Calculations on O_i defect in amorphous In-Ga oxide, cation ratio In:Ga = 1:1 (at a site where it rests at charge 0 as a peroxide ion, with O bonded to Ga at 1.93 Å, Ga at 1.94 Å, and O bonded to Ga at 1.98 Å, In at 2.15 Å, Fermi level at the conduction band minimum, against ½O2) with HISS (remark: a learned potential made the glass; not checked against measurements, and a related check on crystals missed; a single hole may be bound too weakly; one site in one model; includes a lasting rearrangement of the glass) yield a formation energy (charge -1) of -0.31 eV. Calculations on the reaction O-H* + MoO2Cl2 → O-MoO2Cl* + HCl (first ligand exchange) on Si0.5Ge0.5(100), with OH on each dimer's Si and H on its Ge, on alternate sides of the row (1.22 nm² cell) with rev-vdW-DF2//r2SCAN+rVV10 (remark: not checked against measurements; one random arrangement of the alloy) yield an adsorption energy before reaction (negative if bound) of -0.75 eV, a reaction energy (from the separated reactants to the separated products) of -0.45 eV, a reaction energy (from the separated reactants to the adsorbed products, before desorption) of -0.83 eV and a desorption energy of the gaseous product of 0.38 eV. With rev-vdW-DF2, we obtain for the band of the bend of OH bonded to two Al and Hf (the 2nd highest in wavenumber of 3 such; one mode per cell) at the reacting site after the step O-H* + Hf(MeCp)2Me(OMe) → O-Hf(MeCp)2(OMe)* + CH4 on hydroxylated α-Al2O3(0001) surface with 15.3 bridging OH groups per nm² (A_cell = 1.4 nm²) (remark: not checked against measurements; the product may have lower forms) an infrared intensity (per cell, field normal to the surface) of 26 km/mol. With r2SCAN-D4//ωB97X-D3(BJ), we obtain for the gas-phase dissociative ionization e⁻ + InMe(NH3) → In(NH3) + CH3⁺ + 2 e⁻ (remark: not checked against measurements) a thermochemical threshold energy at 0 K of 12.22 eV.